Relaxed structures from a DFT study of the reaction Si-O + HBr → Si-Br + H-O of one molecule with one Si-O bond in fluorosilicate glass (SiOF) with 7% F (modelled as Si36F8O68)

They can include metastable forms, forms that only their symmetry keeps from distorting, and reference structures, such as a clean host or a free molecule. Many lattices were held, and may come from another functional. Learned potentials proposed many of the starting structures, and made any amorphous part.

A cell of the film with the gas or its products, at a minimum along the reaction's path (1 Br, 8 F, 1 H, 68 O and 36 Si atoms), relaxed in r2SCAN+rVV10:
114
Lattice="11.8931 -0.1358 -0.2051 -0.1372 11.8298 0.1637 -0.206 0.1629 12.0272" pbc="T T T"
F 10.139 0.438 0.017
O 5.922 3.283 0.047
O 11.137 3.752 0.19
Si 0.695 3.232 0.656
O 0.547 1.63 0.799
O 7.201 7.985 0.846
F 3.197 11.788 0.761
O 6.144 5.59 1.288
O 2.37 7.018 1.323
Si 5.617 4.064 1.425
O 4.029 4.028 1.768
O 1.343 3.893 1.961
Si 6.606 6.984 1.956
Si 3.362 11.433 2.285
O 4.272 10.103 2.404
O 6.437 3.335 2.612
O 5.301 7.672 2.604
F 9.89 2.119 2.798
Si 2.733 4.087 2.753
O 4.198 0.864 2.856
Si 2.11 6.961 2.914
O 1.915 11.142 2.91
O 11.65 0.309 3.065
O 7.733 6.724 3.091
O 0.534 7.146 3.217
Si 4.406 8.784 3.335
O 11.705 9.536 3.307
O 2.659 5.538 3.465
O 2.945 8.157 3.631
O 2.791 2.893 3.843
Si 0.59 11.047 3.81
Si 10.577 1.188 3.872
Si 11.589 8.05 3.927
O 10.044 7.613 4.002
Si 3.862 1.732 4.192
Si 6.564 3.011 4.177
O 7.662 1.879 4.443
Si 8.498 7.364 4.368
O 9.524 0.177 4.592
O 5.112 9.184 4.734
O 5.171 2.462 4.76
O 7.766 8.746 4.761
O 6.844 11.165 4.852
O 11.265 2.121 4.974
O 6.983 4.338 4.98
Si 8.027 0.483 5.132
O 3.322 0.729 5.314
Si 6.546 9.645 5.291
O 0.963 11.17 5.387
O 0.412 8.22 5.573
F 9.489 4.055 5.678
O 8.4 6.389 5.661
Si 8.143 4.834 5.977
Si 2.052 0.243 6.178
O 0.679 4.086 6.511
Si 0.096 2.578 6.577
O 7.96 0.595 6.738
O 1.306 1.532 6.764
F 6.471 9.549 6.87
Si 0.271 8.079 7.162
O 10.78 8.681 7.39
O 7.759 4.487 7.494
O 2.744 5.471 7.491
O 0.269 6.508 7.497
O 2.493 11.187 7.542
O 10.994 2.298 7.63
Si 1.144 5.161 7.61
F 11.313 11.167 7.783
O 1.509 8.764 7.946
O 5.239 4.744 8.174
O 8.905 10.409 8.235
Si 10.436 9.938 8.33
Si 8.12 11.835 8.368
H 4.079 0.798 8.589
Si 3.916 5.546 8.617
Si 2.316 10.009 8.608
Si 6.74 4.571 8.742
F 9.429 6.763 8.708
O 4.355 7.067 8.879
O 9.156 1.063 9.018
Si 10.435 2.043 9.105
O 0.883 4.543 9.09
O 3.793 9.562 9.06
O 6.762 11.636 9.221
Br 3.652 1.872 9.424
O 7.174 5.863 9.634
O 6.841 3.252 9.667
O 9.987 3.444 9.782
Si 4.287 8.291 9.921
O 10.887 9.662 9.853
O 1.514 10.505 9.92
O 3.312 4.949 10.012
Si 8.567 6.594 10.022
O 11.494 1.304 10.098
Si 1.746 4.838 10.423
O 8.291 8.057 10.62
O 5.723 8.542 10.571
Si 6.486 11.609 10.82
Si 0.345 10.042 10.929
F 4.958 11.27 11.048
O 9.401 5.68 11.054
O 1.253 6.237 11.07
O 3.232 7.985 11.11
Si 6.947 2.811 11.23
Si 9.668 4.092 11.237
O 6.932 1.2 11.336
Si 7.076 8.792 11.399
O 1.512 3.644 11.456
O 7.33 10.392 11.49
Si 11.454 0.688 11.6
O 0.755 8.707 11.725
O 8.342 3.384 11.838
Si 1.857 7.535 11.815
O 0.064 11.188 12.024

A cell of the film with the gas or its products, at a minimum along the reaction's path (1 Br, 8 F, 1 H, 68 O and 36 Si atoms), relaxed in r2SCAN+rVV10:
114
Lattice="11.8931 -0.1358 -0.2051 -0.1372 11.8298 0.1637 -0.206 0.1629 12.0272" pbc="T T T"
F 10.146 0.431 0.022
O 5.915 3.266 0.041
O 11.132 3.754 0.183
F 3.349 -0.011 0.587
Si 0.691 3.24 0.656
O 0.552 1.637 0.794
O 7.222 7.972 0.835
O 6.139 5.587 1.276
O 2.36 7.014 1.309
Si 5.612 4.061 1.416
O 4.022 4.019 1.754
Si 6.613 6.978 1.945
O 1.333 3.899 1.965
Si 3.368 11.446 2.277
O 4.273 10.114 2.391
O 6.433 3.335 2.602
O 5.31 7.681 2.582
Si 2.73 4.089 2.747
O 4.208 0.879 2.84
F 9.896 2.141 2.813
Si 2.111 6.962 2.901
O 1.916 11.163 2.89
O 11.634 0.304 3.033
O 7.734 6.711 3.084
O 0.538 7.141 3.218
Si 4.411 8.789 3.316
O 2.669 5.543 3.454
O -0.17 9.669 3.496
O 2.948 8.164 3.606
O 2.788 2.895 3.835
Si 0.588 11.055 3.788
Si 10.585 1.187 3.868
Si 11.595 8.053 3.922
O 10.046 7.623 3.987
Si 3.865 1.737 4.181
Si 6.564 3.004 4.166
O 7.648 1.858 4.417
Si 8.506 7.347 4.361
O 9.531 0.182 4.591
O 5.112 9.183 4.719
O 5.166 2.475 4.755
O 7.759 8.715 4.772
O 6.86 11.143 4.846
O 11.3 2.099 4.971
O 6.999 4.325 4.97
Si 8.028 0.475 5.122
O 3.329 0.718 5.287
Si 6.546 9.628 5.291
O 0.952 11.195 5.365
O 8.436 6.359 5.645
O 0.411 8.226 5.572
F 9.493 4.008 5.692
Si 8.156 4.811 5.973
Si 2.063 0.239 6.161
O 0.685 4.087 6.505
Si 0.121 2.572 6.574
O 7.955 0.601 6.727
O 1.347 1.543 6.765
F 6.46 9.534 6.868
Si 0.28 8.08 7.162
O 10.79 8.68 7.395
O 7.753 4.477 7.488
O 2.747 5.47 7.491
O 0.272 6.507 7.492
O 2.49 11.166 7.51
O 11.017 2.287 7.625
Si 1.146 5.161 7.607
F 11.323 11.17 7.767
O 1.521 8.757 7.948
O 5.228 4.725 8.17
O 8.913 10.415 8.211
Si 10.444 9.947 8.32
Si 8.122 11.837 8.355
Si 3.918 5.548 8.617
Si 2.33 10.013 8.599
Si 6.731 4.559 8.733
F 9.413 6.752 8.681
O 4.375 7.066 8.867
O 9.16 1.067 9.001
Si 10.443 2.04 9.096
O 0.889 4.535 9.084
O 3.801 9.559 9.056
O 6.775 11.626 9.216
Br 3.453 1.726 9.399
O 7.168 5.848 9.627
O 6.823 3.238 9.659
O 9.992 3.443 9.769
O 10.884 9.687 9.849
Si 4.29 8.287 9.914
O 1.519 10.507 9.907
O 3.316 4.976 10.02
Si 8.561 6.588 10.002
O 11.493 1.303 10.098
Si 1.751 4.838 10.418
O 8.288 8.054 10.595
O 5.719 8.537 10.578
H 3.603 1.872 10.809
Si 6.491 11.602 10.809
Si 0.352 10.049 10.918
O 9.403 5.681 11.034
O 1.239 6.235 11.057
O 3.229 7.974 11.097
F 4.963 11.278 11.057
Si 6.95 2.806 11.222
Si 9.67 4.095 11.221
O 6.933 1.196 11.328
Si 7.081 8.785 11.391
O 1.517 3.655 11.465
O 7.333 10.386 11.486
Si 11.459 0.688 11.599
O 0.753 8.709 11.71
O 8.34 3.39 11.823
Si 1.85 7.532 11.799
O 0.082 11.193 12.02

A cell of the film with the gas or its products, at a minimum along the reaction's path (1 Br, 8 F, 1 H, 68 O and 36 Si atoms), relaxed in r2SCAN+rVV10:
114
Lattice="11.8931 -0.1358 -0.2051 -0.1372 11.8298 0.1637 -0.206 0.1629 12.0272" pbc="T T T"
F 9.959 0.325 0.042
O 5.891 3.251 0.054
O 11.159 3.867 0.06
Si 0.623 3.179 0.583
O 0.329 1.6 0.677
O 7.133 8.026 0.764
F 2.456 11.565 1.029
O 6.08 5.62 1.154
O 2.439 7.147 1.315
Si 5.506 4.118 1.359
F 6.689 11.609 1.532
O 3.901 4.137 1.613
O 1.269 3.712 1.948
Si 6.585 6.981 1.857
O 4.152 10.003 2.288
Si 3.125 11.243 2.418
F 10.217 2.251 2.601
O 6.226 3.445 2.631
O 5.324 7.646 2.598
Si 2.659 4.087 2.671
O 3.961 0.755 2.817
O 7.747 6.661 2.943
Si 2.075 7.016 2.88
O 0.507 7.36 3.062
O 0.05 0.543 3.316
Si 4.397 8.75 3.294
O 2.453 5.526 3.374
O 1.951 10.742 3.389
O 11.451 9.626 3.605
Si 10.757 1.3 3.739
O 3 8.057 3.709
O 2.923 2.982 3.813
Si 11.524 8.044 3.939
O 10.028 7.464 3.988
Si 6.502 2.934 4.12
Si 0.535 11.012 4.089
O 9.636 0.247 4.249
Si 3.799 1.67 4.154
O 7.733 1.909 4.153
Si 8.455 7.285 4.262
O 7.761 8.701 4.599
O 5.136 9.286 4.629
O 6.979 11.175 4.618
O 5.226 2.151 4.706
Si 8.156 0.52 4.839
O 11.274 2.211 4.949
O 6.839 4.199 5.055
Si 6.612 9.693 5.107
O 3.127 0.785 5.297
O 0.445 8.018 5.529
F 9.393 4.035 5.589
O 8.24 6.334 5.554
O 0.773 11.243 5.681
Si 8.044 4.787 5.939
Si 1.949 0.387 6.314
O 8.195 0.627 6.44
Si 0.003 2.706 6.593
O 0.509 4.246 6.558
F 6.557 9.655 6.698
O 1.266 1.734 6.857
Si 0.282 8.151 7.118
O 10.792 8.824 7.187
O 7.763 4.518 7.493
O 2.691 5.491 7.501
O 10.848 2.35 7.586
Si 1.08 5.248 7.679
O 0.277 6.647 7.696
O 2.473 11.423 7.701
O 1.51 8.942 7.805
Si 8.188 0.043 7.949
F 11.3 11.274 7.865
O 5.234 4.805 8.116
O 8.893 10.465 8.144
Si 10.416 9.987 8.236
H 5.976 10.997 8.383
F 9.287 7.006 8.518
Si 3.889 5.548 8.601
Si 2.299 10.113 8.599
Si 6.726 4.643 8.722
O 6.575 11.675 8.72
O 8.903 1.151 8.871
O 4.298 7.073 8.901
Si 10.224 2.056 9.032
O 3.783 9.599 8.967
O 0.862 4.559 9.134
O 7.172 5.95 9.59
O 6.778 3.349 9.679
O 9.855 3.464 9.735
O 10.872 9.534 9.715
Si 8.556 6.743 9.896
Si 4.253 8.348 9.878
O 11.221 1.234 10.024
O 3.339 4.851 9.971
O 1.497 10.469 9.958
Si 1.787 4.778 10.445
O 5.695 8.654 10.489
O 8.257 8.176 10.557
O 9.527 5.847 10.822
Si 0.261 9.973 10.873
Si 9.677 4.262 11.134
O 1.372 6.178 11.14
O 3.198 8.092 11.07
Si 6.998 2.965 11.239
Br 4.454 11.802 11.247
Si 7.036 8.887 11.341
O 7.274 1.38 11.358
O 1.518 3.557 11.44
Si 11.237 0.62 11.523
O 7.307 10.478 11.499
O 0.676 8.643 11.678
O 8.302 3.743 11.823
Si 1.867 7.56 11.803
O -0.151 11.12 11.922
Si 6.509 11.806 11.968

A cell of the film after the reaction (1 Br, 8 F, 1 H, 68 O and 36 Si atoms), relaxed in r2SCAN+rVV10:
114
Lattice="11.8931 -0.1358 -0.2051 -0.1372 11.8298 0.1637 -0.206 0.1629 12.0272" pbc="T T T"
F 9.948 0.351 0.045
O 5.882 3.253 0.042
O 11.153 3.864 0.056
Si 0.62 3.18 0.58
O 0.333 1.599 0.668
O 7.141 8.014 0.748
F 2.425 11.515 1.042
O 6.089 5.611 1.16
O 2.457 7.157 1.324
Si 5.503 4.112 1.354
F 6.728 11.609 1.538
O 3.898 4.142 1.607
O 1.266 3.708 1.948
Si 6.6 6.976 1.85
O 4.155 9.994 2.301
Si 3.111 11.219 2.429
F 10.239 2.256 2.591
O 6.216 3.418 2.619
O 5.346 7.647 2.598
Si 2.658 4.086 2.667
O 3.934 0.744 2.811
O 7.77 6.66 2.929
Si 2.087 7.019 2.887
O 0.522 7.378 3.066
O 0.068 0.545 3.318
Si 4.415 8.741 3.303
O 2.447 5.522 3.373
O 1.949 10.713 3.414
O 11.437 9.631 3.619
Si 10.773 1.307 3.734
O 3.025 8.04 3.725
O 2.932 2.985 3.81
Si 11.532 8.048 3.948
O 10.046 7.444 4.003
Si 3.79 1.662 4.148
Si 6.496 2.918 4.111
Si 0.531 11.009 4.103
O 9.65 0.255 4.24
O 7.74 1.908 4.157
Si 8.468 7.277 4.256
O 7.783 8.698 4.589
O 5.158 9.279 4.635
O 6.999 11.17 4.607
O 5.227 2.121 4.696
Si 8.17 0.517 4.834
O 11.284 2.22 4.944
O 6.82 4.193 5.04
Si 6.636 9.689 5.102
O 3.11 0.789 5.296
O 8.229 6.324 5.543
O 0.461 8.032 5.535
F 9.373 4.021 5.572
O 0.76 11.249 5.696
Si 8.027 4.777 5.924
Si 1.939 0.395 6.322
O 8.211 0.611 6.436
Si -0.002 2.715 6.594
O 0.5 4.256 6.566
F 6.591 9.653 6.693
O 1.26 1.744 6.867
Si 0.281 8.163 7.123
O 10.787 8.835 7.179
O 7.748 4.508 7.478
O 2.682 5.501 7.503
O 10.835 2.354 7.58
Si 1.072 5.26 7.684
O 0.269 6.659 7.699
O 2.468 11.434 7.708
O 1.5 8.954 7.824
Si 8.184 0.041 7.95
F 11.294 11.279 7.881
O 5.223 4.809 8.114
Si 10.415 9.987 8.244
O 8.891 10.465 8.17
H 5.976 10.989 8.379
F 9.295 6.994 8.509
Si 3.883 5.56 8.6
Si 2.295 10.127 8.611
Si 6.717 4.642 8.712
O 6.565 11.678 8.707
O 8.89 1.159 8.867
O 4.297 7.084 8.891
Si 10.213 2.062 9.026
O 3.78 9.611 8.973
O 0.855 4.577 9.141
O 7.173 5.949 9.575
O 6.771 3.349 9.671
O 9.848 3.472 9.728
O 10.885 9.514 9.713
Si 8.557 6.74 9.885
Si 4.253 8.355 9.875
O 11.208 1.24 10.021
O 3.333 4.87 9.973
O 1.499 10.486 9.973
Si 1.783 4.792 10.451
O 8.258 8.178 10.537
O 5.697 8.659 10.481
O 9.52 5.848 10.823
Si 0.261 9.977 10.88
Si 9.67 4.262 11.132
O 3.203 8.091 11.069
Si 6.989 2.965 11.23
O 1.367 6.187 11.156
O 7.263 1.379 11.347
Si 7.04 8.885 11.33
Br 4.45 11.788 11.289
O 1.516 3.565 11.44
Si 11.225 0.628 11.519
O 7.312 10.477 11.494
O 0.689 8.658 11.697
O 8.295 3.74 11.817
Si 1.874 7.568 11.813
O -0.18 11.121 11.918
Si 6.517 11.803 11.974

A cell of the film with the gas or its products, at a minimum along the reaction's path (1 Br, 8 F, 1 H, 68 O and 36 Si atoms), relaxed in r2SCAN+rVV10:
114
Lattice="12.0532 0.0236 -0.2607 0.0233 12.0602 -0.1696 -0.2632 -0.1715 11.6149" pbc="T T T"
O 5.723 3.737 -0.166
Si 4.06 11.329 -0.045
O 10.78 2.712 0.099
O 3.247 7.348 0.064
O 8.814 0.976 0.407
O 11.069 8.485 0.462
O 5.558 11.094 0.542
O 7.05 7.237 0.653
O 3.571 2.595 0.936
Si 4.735 3.722 1.1
O 3.087 0.04 1.178
Si 9.843 1.946 1.183
O 4.066 5.157 1.286
Si 3.39 6.601 1.481
Si 2.97 1.458 1.929
Si 10.668 8.402 2.02
Si 6.119 11.248 2.038
O 10.858 1.095 2.086
O 8.966 2.963 2.066
O 1.899 6.503 2.07
Si 7.819 7.025 2.06
O 8.239 5.467 2.159
O 9.126 7.96 2.17
F 7.465 10.436 2.161
O 1.435 1.728 2.308
O 5.614 3.294 2.41
O 6.388 0.734 2.571
O 4.314 7.395 2.552
O 11.604 7.293 2.727
O 10.925 9.868 2.652
Si 8.855 4.261 3.012
O 4.982 10.644 2.994
Si 0.153 1.326 3.201
O 3.941 1.456 3.245
Si 5.499 1.911 3.255
O 6.822 7.333 3.292
Si 0.966 6.602 3.373
O 10.312 4.668 3.554
O 0.418 11.947 3.726
Si 5.306 7.348 3.832
O 11.887 2.592 3.94
O 0.796 5.083 3.904
Si 11.492 10.743 3.885
Si 11.68 4.165 4.236
O 2.744 9.846 4.222
O 7.943 3.9 4.305
Si 4.335 10.092 4.348
O 1.659 7.494 4.535
O 5.051 8.685 4.709
O 10.238 11.398 4.662
O 6.065 2.128 4.757
O 5.006 6.098 4.833
O 8.651 1.455 5.036
Si 1.707 8.993 5.148
O 0.276 9.731 5.108
Si 7.547 2.624 5.193
F 7.518 10.018 5.531
O 4.588 11.163 5.522
Si 9.646 0.454 5.825
Br 2.192 1.841 5.801
O 11.625 4.426 5.837
H 3.604 1.73 5.92
F 11.374 7.015 5.953
F 10.826 1.301 6.449
Si 4.769 5.926 6.428
F 7.48 3.014 6.72
O 3.698 4.73 6.749
O 2.187 8.941 6.69
O 8.899 11.78 6.86
Si -0.142 5.718 6.992
Si 7.725 10.685 6.955
O 4.159 7.26 7.082
Si 4.808 11.176 7.117
O 6.162 5.611 7.162
O 1.431 5.965 7.273
O 6.377 11.456 7.384
Si 3.386 8.524 7.69
O 4.425 9.764 7.792
O 3.895 0.308 7.885
Si 2.528 4.925 7.853
O 8.106 9.521 8.003
O 11.155 5.613 8.129
O 8.515 5.595 8.186
O 1.691 3.629 8.289
Si 6.951 5.394 8.545
O 6.627 3.931 9.143
Si 9.858 5.584 9.071
F 3.243 5.458 9.171
O 2.871 8.189 9.181
Si 3.599 1.021 9.296
O 4.443 2.405 9.338
O 11.699 2.468 9.289
O 2.036 1.367 9.518
Si 1.217 2.749 9.547
O 9.24 1.636 9.616
Si 8.452 9.788 9.571
O 6.588 6.473 9.685
O 10.02 9.493 9.845
O 8.078 11.329 9.833
O 9.844 4.233 9.931
Si 5.829 2.871 10.04
Si 10.338 2.718 10.114
O 9.928 6.85 10.072
F 0.147 8.093 10.18
O 6.704 1.532 10.266
O 4.035 -0.017 10.43
Si 8.123 0.801 10.457
Si 10.729 8.191 10.491
O 7.618 8.799 10.513
O 5.082 8.314 10.646
Si 3.474 8.331 10.675
Si 6.528 7.643 10.783
F 1.523 3.595 10.855
O 3.043 9.779 11.249

A cell of the film with the gas or its products, at a minimum along the reaction's path (1 Br, 8 F, 1 H, 68 O and 36 Si atoms), relaxed in r2SCAN+rVV10:
114
Lattice="12.0532 0.0236 -0.2607 0.0233 12.0602 -0.1696 -0.2632 -0.1715 11.6149" pbc="T T T"
O 5.959 3.419 0.04
Si 4.009 11.377 -0.001
O 10.167 3.07 0.089
O 3.338 7.359 0.15
O 8.786 0.85 0.432
O 11.085 8.576 0.369
O 5.54 11.227 0.533
O 7.084 7.229 0.653
O 3.656 2.612 1.099
Si 9.628 2.004 1.191
Si 4.892 3.661 1.216
O 4.357 5.167 1.185
O 3.089 0.074 1.283
Si 3.568 6.531 1.516
O 10.896 1.317 1.906
Si 10.768 8.351 1.932
Si 7.871 7.005 2.041
Si 6.107 11.286 2.034
Si 3.015 1.481 2.068
O 9.273 7.78 2.084
F 7.452 10.464 2.1
O 8.66 2.797 2.209
O 8.055 5.404 2.217
O 2.121 6.242 2.153
O 1.481 1.789 2.414
O 11.798 7.26 2.516
O 5.627 3.32 2.635
O 4.448 7.331 2.623
O 6.372 0.74 2.678
O 10.937 9.783 2.668
Si 8.745 4.198 3.016
O 4.971 10.629 2.963
Si 0.111 1.369 3.158
O 10.304 4.563 3.212
Si 1.068 6.519 3.339
O 6.977 7.546 3.271
O 3.95 1.463 3.422
Si 5.524 1.903 3.433
O 0.328 11.951 3.619
Si 5.488 7.45 3.859
Si 11.502 10.703 3.87
O 11.843 2.556 3.981
O 0.741 5.056 3.959
Si 11.554 4.135 4.139
O 2.785 9.842 4.277
Si 4.367 10.135 4.36
O 8.053 3.946 4.465
O 1.73 7.473 4.467
O 5.119 8.754 4.737
O 10.264 11.343 4.689
O 6.179 2.118 4.898
O 5.402 6.225 4.923
O 8.781 1.478 5.091
O 0.341 9.732 5.09
Si 1.747 8.941 5.15
Si 7.666 2.629 5.308
H 3.513 4.496 5.415
F 7.478 10.145 5.434
O 4.606 11.238 5.507
F 11.378 7.064 5.567
O 11.198 4.47 5.689
Si 9.717 0.414 5.869
O 3.537 5.063 6.202
Br 2.264 2.594 6.254
Si 4.871 6.027 6.436
F 10.927 1.176 6.539
Si 11.68 5.798 6.483
O 2.197 8.784 6.702
F 7.639 2.984 6.846
Si 7.698 10.701 6.904
O 8.902 11.767 6.876
O 1.224 5.725 6.968
Si 4.788 11.252 7.11
O 4.35 7.332 7.179
O 5.971 5.3 7.34
O 6.367 11.457 7.401
Si 2.108 4.467 7.515
Si 3.42 8.526 7.734
O 10.852 6.017 7.821
O 4.33 9.86 7.785
O 3.904 0.4 7.878
O 8.07 9.465 7.865
O 8.32 5.734 8.393
O 1 3.833 8.577
F 3.242 4.894 8.569
Si 6.812 5.267 8.719
Si 9.817 5.574 8.961
O 2.954 8.164 9.241
Si 3.583 1.084 9.299
O 6.779 3.784 9.349
O 2.056 1.548 9.416
O 10.01 4.04 9.365
Si 8.501 9.578 9.428
O 4.517 2.391 9.467
O 9.263 1.45 9.626
O 10.059 9.179 9.592
Si 1.106 2.787 9.786
O 6.223 6.307 9.804
O 11.743 2.181 9.927
O 8.209 11.098 9.877
Si 10.224 2.654 10.131
O 6.728 1.267 10.209
Si 5.942 2.679 10.164
O 10.085 6.569 10.219
F 0.236 7.911 10.18
O 7.674 8.519 10.298
O 3.858 -0.015 10.431
Si 10.798 8.012 10.436
Si 8.167 0.585 10.462
O 5.128 8.436 10.743
Si 6.474 7.567 10.78
Si 3.515 8.364 10.753
F 1.662 3.586 11.04
O 3.027 9.791 11.337

A cell of the film after the reaction (1 Br, 8 F, 1 H, 68 O and 36 Si atoms), relaxed in r2SCAN+rVV10:
114
Lattice="12.0532 0.0236 -0.2607 0.0233 12.0602 -0.1696 -0.2632 -0.1715 11.6149" pbc="T T T"
O 5.951 3.417 0.025
Si 4.018 11.374 -0.001
O 10.146 3.09 0.093
O 3.335 7.362 0.144
O 8.786 0.855 0.438
O 11.072 8.582 0.363
O 5.546 11.204 0.538
O 7.076 7.225 0.651
O 3.654 2.609 1.095
Si 9.623 2.014 1.194
Si 4.89 3.659 1.206
O 4.355 5.166 1.177
O 3.099 0.069 1.285
Si 3.565 6.53 1.508
O 10.902 1.332 1.893
Si 10.759 8.352 1.927
Si 7.863 7.004 2.04
Si 6.112 11.281 2.038
Si 3.018 1.477 2.068
O 2.116 6.242 2.142
O 9.267 7.776 2.081
F 7.459 10.464 2.113
O 8.658 2.797 2.221
O 8.043 5.404 2.224
O 1.484 1.782 2.418
O 11.795 7.264 2.507
O 5.63 3.32 2.624
O 4.442 7.329 2.617
O 6.373 0.742 2.665
O 10.927 9.784 2.664
Si 8.739 4.202 3.024
O 4.977 10.634 2.973
Si 0.109 1.373 3.156
O 10.297 4.572 3.217
Si 1.066 6.523 3.33
O 6.969 7.553 3.268
O 3.953 1.467 3.42
Si 5.528 1.904 3.423
O 0.31 11.956 3.622
Si 5.479 7.449 3.855
Si 11.491 10.702 3.869
O 11.841 2.563 3.977
O 0.737 5.061 3.952
Si 11.551 4.142 4.137
O 2.778 9.848 4.267
Si 4.361 10.135 4.362
O 8.051 3.949 4.474
O 1.729 7.477 4.457
O 5.104 8.749 4.737
O 10.251 11.331 4.694
O 6.179 2.118 4.889
O 5.398 6.22 4.915
O 8.78 1.477 5.089
Si 1.743 8.944 5.142
O 0.336 9.732 5.084
Si 7.664 2.627 5.309
H 3.532 4.451 5.428
F 7.452 10.149 5.443
O 4.593 11.233 5.514
F 11.396 7.072 5.578
O 11.205 4.477 5.689
Si 9.709 0.407 5.87
O 3.55 5.035 6.203
Br 2.248 2.581 6.267
Si 4.872 6.016 6.428
F 10.925 1.163 6.537
Si 11.695 5.8 6.486
O 2.196 8.787 6.693
F 7.63 2.97 6.849
Si 7.679 10.708 6.911
O 8.885 11.771 6.877
O 1.239 5.718 6.97
Si 4.773 11.246 7.117
O 4.335 7.316 7.169
O 5.984 5.305 7.33
O 6.35 11.467 7.41
Si 2.115 4.458 7.523
Si 3.416 8.516 7.726
O 10.869 6.015 7.827
O 4.335 9.844 7.786
O 3.869 0.38 7.886
O 8.051 9.47 7.871
O 8.332 5.74 8.383
O 1.009 3.838 8.595
F 3.257 4.881 8.572
Si 6.824 5.273 8.711
Si 9.826 5.571 8.958
O 2.949 8.155 9.234
Si 3.59 1.086 9.306
O 6.793 3.793 9.345
O 4.542 2.384 9.434
O 10.011 4.033 9.354
Si 8.5 9.578 9.428
O 2.071 1.568 9.46
O 9.292 1.44 9.637
O 10.057 9.168 9.575
Si 1.12 2.809 9.818
O 6.233 6.314 9.793
O 8.217 11.097 9.884
O 11.76 2.206 9.969
Si 5.955 2.681 10.15
Si 10.232 2.661 10.142
O 6.749 1.276 10.202
O 10.092 6.561 10.22
F 0.237 7.914 10.184
O 7.677 8.523 10.309
O 3.885 -0.003 10.443
Si 10.796 8.01 10.432
Si 8.182 0.586 10.465
Si 3.512 8.363 10.743
O 5.126 8.433 10.734
Si 6.474 7.568 10.778
F 1.672 3.627 11.062
O 3.028 9.796 11.32

A cell of the film with the gas or its products, at a minimum along the reaction's path (1 Br, 8 F, 1 H, 68 O and 36 Si atoms), relaxed in r2SCAN+rVV10:
114
Lattice="12.0532 0.0236 -0.2607 0.0233 12.0602 -0.1696 -0.2632 -0.1715 11.6149" pbc="T T T"
Si 4.331 11.4 -0.164
O 10.863 2.625 0.127
O 3.26 7.476 0.084
O 8.961 0.827 0.418
O 10.889 8.533 0.481
O 5.773 11.1 0.523
O 7.095 7.117 0.619
O 3.449 2.738 0.975
O 3.383 0.15 1.058
Si 4.706 3.769 1.077
Si 9.877 1.899 1.202
O 4.149 5.259 1.195
Br 1.314 9.849 1.447
Si 3.372 6.644 1.453
Si 2.987 1.479 1.883
O 8.847 2.912 1.918
H 2.521 10.417 1.939
O 1.869 6.423 1.983
Si 7.809 6.944 2.059
Si 10.582 8.394 2.063
Si 6.12 11.266 2.088
O 1.419 1.476 2.207
O 8.319 5.424 2.193
O 9.057 7.932 2.237
O 10.828 1.207 2.288
O 5.556 3.322 2.401
F 7.458 10.495 2.397
O 6.282 0.761 2.634
O 4.22 7.415 2.601
O 11.568 7.262 2.673
O 10.76 9.834 2.776
O 4.885 10.61 2.904
Si 8.891 4.145 2.957
O 6.758 7.242 3.236
Si 0.217 1.265 3.268
O 3.847 1.537 3.278
Si 5.417 1.969 3.296
Si 0.951 6.593 3.296
O 10.419 4.352 3.412
Si 5.273 7.33 3.827
O 0.385 11.897 3.827
O 0.811 5.1 3.901
Si 11.444 10.693 3.964
Si 11.783 4.079 4.216
O 0.218 2.526 4.292
O 8.023 3.824 4.285
Si 4.368 10.093 4.341
O 1.678 7.502 4.417
O 2.771 9.874 4.356
O 5.095 8.691 4.689
O 6.013 2.217 4.776
O 5.014 6.087 4.841
O 10.237 11.351 4.804
O 8.539 1.336 5.032
Si 1.698 8.941 5.149
O 0.262 9.66 5.131
Si 7.532 2.591 5.189
O 4.711 11.216 5.44
F 7.458 10.073 5.569
O 11.584 4.404 5.794
Si 9.574 0.43 5.887
F 11.42 6.996 5.972
Si 4.83 5.882 6.435
F 10.693 1.381 6.473
F 7.529 2.999 6.714
O 3.773 4.664 6.709
O 2.131 8.755 6.692
Si -0.113 5.665 6.964
Si 7.657 10.695 7.015
O 8.842 11.783 6.95
O 6.232 5.542 7.149
O 4.235 7.214 7.112
Si 4.766 11.209 7.05
O 1.477 5.838 7.191
O 6.31 11.467 7.46
Si 3.389 8.466 7.657
O 4.335 9.78 7.66
O 3.79 0.326 7.773
Si 2.569 4.799 7.774
O 8.027 9.484 8.016
O 1.779 3.434 8.125
O 11.254 5.56 8.139
O 8.629 5.508 8.15
Si 7.061 5.343 8.515
F 3.212 5.34 9.124
Si 9.95 5.506 9.073
Si 3.725 1.042 9.216
O 4.621 2.387 9.186
O 6.766 3.911 9.191
O 2.917 8.16 9.166
O 11.809 2.37 9.316
Si 1.311 2.716 9.502
O 2.202 1.384 9.642
O 9.342 1.555 9.637
O 6.727 6.457 9.623
Si 8.466 9.737 9.563
O 10.042 9.411 9.752
O 8.107 11.281 9.824
O 9.96 4.151 9.93
Si 5.928 2.842 10.038
Si 10.442 2.634 10.135
O 9.975 6.765 10.089
O 4.334 0.031 10.304
F 0.164 8.046 10.33
O 6.828 1.539 10.354
Si 8.216 0.737 10.484
Si 10.704 8.145 10.515
O 5.162 8.217 10.594
Si 3.564 8.358 10.632
O 7.688 8.756 10.565
F 1.583 3.737 10.686
Si 6.611 7.573 10.764
O 3.29 9.885 11.078
O 5.416 3.5 11.418
